Computed values

According to PBE, ordered Ta0.5Nb0.5As0.25P0.75 [Pmm2, #25] (-1.2% uniaxial strain along [100]) (remark: doubtful: the k-mesh, or the interpolation on it, may be too coarse) has an electronic density of states near the Fermi level (within about 0.2 eV) of 0.123 states/eV per atom.
According to PBEsol, ordered Ge0.75Si0.25O2 [R-3, #148] (-1.2% biaxial strain in the (0001) plane) has a reciprocal of the direction-averaged inverse hole effective mass of 0.964 m₀, an E_strain of 5.041 meV/atom and a ⟨σ∥⟩ (tension positive) of -7.862 GPa.
At the MACE-MPA-0 (machine-learned potential) level, Zr4CdAlC2 [P-6m2] shows a volume per atom of 18 Å³ per atom.
According to PBE, NiCu2Se3 [P-6m2, #187] (at 3 GPa) has a relative change in volume ΔV/V0 of -3.861 %.
According to SevenNet-l3i5 (machine-learned potential), SnPbO3 [I4/m, #87] (-2% biaxial strain in the (001) plane) has an E_strain of 2.485 meV/atom and a ⟨σ∥⟩ (tension positive) of -1.149 GPa.
At the LDA level, a two-dimensional (2D) nanosheet of WSSe shows a theoretical energy band gap of 1.8 eV.
According to PBEsol, ordered W0.75Mo0.25Si2 [C2/m, #12] has a shortest W nearest-neighbour distance of 2.609 Å and a first-shell W bond distance (max.) of 2.622 Å.
According to PBEsol, SnPb4SeTe4 [R3m] has a unit cell dimension a of 4.486 Å, a c lattice constant of 54.94 Å, a D_calc of 7.997 g/cm3 and an average nearest-neighbor distance of 3.150 Å.